Task: estimate the PBE+U result for monoclinic Li$_2$Mn$_3$NbO$_8$ [Cc, #9].
Answer: formation energy per atom -2.4 eV per atom